Simulation summary

silicon, fluorine in an interstitial position paired with gold on a lattice site, charge +1, spin 1/2, about Cs symmetry, nucleus: Si with 4 Si at 2.34 to 2.37 Å, 5.6 Å from the atom with the most spin
functional: HSE
remark: the isotropic part lacks core polarization
²⁹Si principal hyperfine coupling constant (smallest in magnitude): -21.5 MHz
intermediate-magnitude principal value of the ²⁹Si hyperfine tensor: -21.8 MHz
largest-magnitude principal value of the ²⁹Si hyperfine tensor: -23.8 MHz